With SevenNet-l3i5 (machine-learned potential), we obtain for monoclinic YRuO₄ (space group P2₁/c, No. 14) an energy of formation of -2.02 eV/atom. Calculations on orthorhombic Nb₅Ru₆Pd (space group Immm, No. 71) with DFT-PBEsol yield an energy of formation of -0.22 eV/atom. Calculations on Sr2AgAl (space group P21/m) with PET-OMat-S (machine-learned potential) (remark: doubtful: it relaxed to a cell whose proportions differ from the given one's by over 8%) yield an energy of formation of -0.23 eV/atom. With DFT (LDA), we obtain for a free-standing 2D crystal of monoclinic TiSn₄S₈Se₂ (space group C2/m, No. 12) (1 layer) (remark: doubtful: it includes the strain energy of another functional's geometry) an energy of formation of -0.59 eV/atom.